Computed values

ilmenite-type magnesium metagermanate (R$\bar{3}$, No. 148), substitutional F impurity at the O site (F$_{\mathrm{O}}$), at the chemical potential limit most favorable to the defect
functional: r2SCAN with HSE06 band edges
remark: further charges may be stable
formation energy with Fermi level in mid gap: 0.38 eV

Li$_7$Nb$_8$O$_{24}$ (001) (P1, No. 1), top layer O, then O, O and 2 Nb, from the bulk band edges
functional: r2SCAN meta-GGA
ionization potential: 7.4 eV